Computed values

compound, symmetry, system, method, remark, result
trigonal ordered Hf₀.₅Zr₀.₅N, P3̄m1, -, DFT (PBEsol), -, N(E) within ~0.4 eV of EF 0.256 states/eV per atom; energy relative to the P6̄m2 ordering with 25% unlike pairs -0.012 meV atom⁻¹
α′-Ag₃In, Pm3̄m, -, r²SCAN+D4, doubtful, N(E) within ~0.2 eV of EF 0.286 states/eV per atom
orthorhombic BaSrZr₂O₆, Amm2, under +2.25% shear between [100] and [010], DFT (PBEsol), -, strain energy per atom 1.769 meV atom⁻¹; σ_shear 1.750 GPa
orthorhombic MnCoNi₂, Pmmm, uniaxial strain ∥ [100]: -1.2%, WC, -, N(E) within ~0.4 eV of EF 1.240 states/eV per atom; largest local spin magnetic moment μ_spin 2.749 μB
rhombohedral Co₃NiAl₄, R3, uniaxial strain ∥ [112̄0]: -1.5%, MEAM (force field), -, volume 12.3 A^3/atom
Nb3VC2N2, Cm, +2% uniaxial strain along [001], DFT (r2SCAN), -, computed bandgap energy 0.00 eV
tetragonal In₂AlPSb₂, I4̄m2, -, optB88-vdW, -, lowest optical-branch frequency at the BZ center (negative for an imaginary mode) 51.64 cm⁻¹
SiSe2, Ibam, on the lattice of SiS2, optB88-vdW, -, computed minimum direct energy gap 1.645 eV
cubic MoRuSi, F4̄3m, -, optB88-vdW, -, volume 16.5 A^3/atom
ZrGeSi2O8, C2/m, at 6 GPa, DFT (PBEsol), -, direction-averaged hole mass mh (harmonic mean) 1.466 m0
cubic Pt₂MnGa, Fm3̄m, -, DFT (PBEsol), -, heat of formation -0.44 eV atom⁻¹
monoclinic IrPt₅GeSi₅, Pm, -, DFT (PBE), -, heat of formation -0.58 eV atom⁻¹